DFT results

With r2SCAN+rVV10, we obtain for rhombohedral Sn5Sb2Te8 in #166 a heat of formation of -0.2 eV atom⁻¹.